formula & symmetry & case & theory & remark & result \\
\hline
Y3In3TiS8 & R-3m & - & r2SCAN+rVV10 & - & Y RMS displacement per axis at 0 K 0.041 Å; In RMS displacement per axis at 0 K 0.056 Å; Ti RMS displacement per axis at 0 K 0.048 Å; S RMS displacement per axis at 0 K 0.053 Å \\
BaHfOS$_2$ & P4/mmm, no. 123 & - & r2SCAN + spin-orbit coupling & - & intrinsic electrical conductivity divided by the relaxation time at 900 K 0.0010 ×10¹⁸ per Ω m s \\
CuMgCoF6 & C2/c & at 600 K & r2SCAN+U & - & 50% thermal conductivity accumulation frequency 77 cm-1; 90% thermal conductivity accumulation frequency 243 cm-1 \\
trigonal LaSnSbO6 & P312 & for T = 300 K & DFT-r2SCAN & - & 50% thermal conductivity accumulation frequency 69 cm-1; 90% thermal conductivity accumulation frequency 201 cm-1 \\
ScTiSbO6 & P-31c & - & DFT-r2SCAN & without LO-TO splitting & highest phonon wavenumber at q = 0 (without LO–TO splitting) 733 cm-1 \\
Ga$_2$SnO$_4$ & Ama2, no. 40 & electrons in the conduction band & HSE06 + spin-orbit coupling & - & Seebeck coefficient (1e+18 cm⁻³ doping, 300 K) -547 μV/K; Seebeck coefficient (1e+19 cm⁻³ doping, 300 K) -355 μV/K; Seebeck coefficient (1e+20 cm⁻³ doping, 300 K) -196 μV/K; Seebeck coefficient (1e+21 cm⁻³ doping, 300 K) -76 μV/K \\
barium calcium magnesium antimonide (BaCaMgSb2) & Cmc2_1 & - & r2SCAN and r2SCAN+rVV10 & signs depend on the cell's orientation & Pockels coefficient r$_{33}$ 3.23 pm/V; Pockels coefficient r$_{51}$ 0.71 pm/V; Pockels coefficient r$_{13}$ 0.33 pm/V; Pockels coefficient r$_{42}$ -0.12 pm/V; Pockels coefficient r$_{23}$ -0.07 pm/V \\
CuHg2AlTe4 & Pmn21 & holes & HSE06 + spin-orbit coupling & - & Seebeck coefficient (1e+18 cm⁻³ doping, 600 K) 519 μV/K; Seebeck coefficient (1e+19 cm⁻³ doping, 600 K) 328 μV/K; Seebeck coefficient (1e+20 cm⁻³ doping, 600 K) 169 μV/K; Seebeck coefficient (1e+21 cm⁻³ doping, 600 K) 47 μV/K \\
Ba3Y(BO3)3 & R-3 & at 300 K & DFT-r2SCAN & - & 50% thermal conductivity accumulation frequency 46 cm-1; 90% thermal conductivity accumulation frequency 122 cm-1 \\
diindium pentatelluride & C2/m, no. 12 & - & r2SCAN+rVV10 & without LO-TO splitting & highest phonon wavenumber at q = 0 (without LO–TO splitting) 203 cm-1 \\
Ag$_2$CdSiSeS$_3$ & Cm, no. 8 & - & DFT-r2SCAN & signs depend on the cell's orientation & NLO coefficient d31 11.1 pm/V; NLO coefficient d32 -6.16 pm/V; NLO coefficient d13 5.46 pm/V; NLO coefficient d11 3.26 pm/V; NLO coefficient d33 1.31 pm/V; NLO coefficient d12 1.29 pm/V \\
eta-carbide Nb$_3$Cr$_3$C & - & at 300 K & DFT-r2SCAN & - & 50% thermal conductivity accumulation frequency 82 cm-1; 90% thermal conductivity accumulation frequency 167 cm-1 \\
KYTe$_2$ & R$\bar{3}$m, no. 166 & - & r2SCAN + spin-orbit coupling & - & undoped Seebeck coefficient at 900 K in the density-of-states scattering model 464 μV/K \\
Ni$_5$Pt$_3$ & P4/mmm, no. 123 & - & DFT-PBEsol & - & plasma frequency of the majority-spin carriers 4.9 eV; N(E$_F$) for majority spin 0.22 per eV per atom; e–ph coupling parameter λ$_{maj}$ of majority-spin electrons 0.12; spin-resolved λ$_{tr}$ for the majority channel 0.11; ω$_p$ for minority-spin electrons 4.3 eV; N(E$_F$) for minority spin 1.51 per eV per atom \\
B2 ScIr & Pm$\bar{3}$m, no. 221 & - & PBEsol + spin-orbit coupling & - & Drude plasma energy 3.0 eV; v$_F$,rms 0.55 ×10⁶ m/s; logarithmic average phonon frequency ω$_{log}$ 13 meV; α²F(ω)/ω-weighted RMS phonon energy 23 meV; EPC constant λ × second moment of the phonon energy ⟨ω²⟩ 20 meV²; median phonon energy weighted by α²F(ω)/ω 14 meV \\
Sr3Ca3SnS8 & R-3m & electrons & HSE06 + spin-orbit coupling & - & Seebeck coefficient (1e+18 cm⁻³ doping, 900 K) -516 μV/K; Seebeck coefficient (1e+19 cm⁻³ doping, 900 K) -320 μV/K; Seebeck coefficient (1e+20 cm⁻³ doping, 900 K) -143 μV/K \\
spinel Dy$_2$CdS$_4$ & - & - & r2SCAN+rVV10 & - & nearest-neighbour bond length d(Cd–S) 2.55 Å; nearest-neighbour bond length d(Dy–S) 2.72 Å \\
Ca$_4$Fe$_9$O$_{17}$ & P1, no. 1 & - & r2SCAN+U & - & ΔE$_f$ -2.1 eV/atom \\
Sr$_2$Mg$_2$P$_3$ & C2/m, no. 12 & - & DFT-r2SCAN & - & ΔE$_f$ -1.2 eV/atom \\
Ba$_2$SrGa$_2$As$_4$ & C2/m, no. 12 & at 300 K & r2SCAN+rVV10 & - & frequency ω at which the normalized cumulative κ$_L$ of 100 nm grains reaches 50% 48 cm-1; frequency ω at which the normalized cumulative κ$_L$ of 100 nm grains reaches 90% 105 cm-1 \\
Mg3Nb2O8 & C2/m & - & DFT-r2SCAN & - & Fröhlich coupling constant α$_h$ 4.4; dimensionless Fröhlich coupling strength for conduction electrons 4.1 \\
KZnP & P63/mmc & at 600 K & DFT-r2SCAN & - & median mean free path of heat carriers 9.1 nm; median group velocity of heat-carrying phonons 2.6 km s⁻¹; median relaxation time τ of the heat carriers 3.8 ps \\
SrCa$_2$S$_3$ & Immm, no. 71 & at 300 K & DFT-r2SCAN & - & 50% thermal conductivity accumulation frequency 74 cm-1; 90% thermal conductivity accumulation frequency 168 cm-1 \\
MgGaAlS$_4$ & I$\bar{4}$, no. 82 & - & DFT-r2SCAN & signs depend on the cell's orientation & NLO coefficient d14 -7.87 pm/V; NLO coefficient d31 0.11 pm/V \\